DFT results

Compound & Space group & System & Method & Remark & Work function [eV] \\
\hline
(110)-oriented HgGeSb$_{2}$ surface & No. 122 & 6.7 Å thin film & r²SCAN+SOC & - & 4.83 \\
SrCaNi3 & P3m1 & (11-20) surface, 4.0 Å film & WC & - & 2.42 \\
(11$\bar{2}$0)-oriented La$_{2}$PtPd surface & No. 166 & 8.4 Å thin film & r²SCAN+SOC & - & 3.22 \\
(010)-oriented RhNiCu$_{2}$ surface & No. 12 & 7.7 Å thin film & HSE06 & doubtful & 4.32 \\